First-principles data

rSCAN run on Mg3Cd2BeS3Te3 (space group Cm) (remark: doubtful: it includes the strain energy of another functional's geometry) finished: ΔH_mix relative to Cd5BeS3Te3 (Cm) and Mg5BeS3Te3 (Cm) = 27.66 meV per atom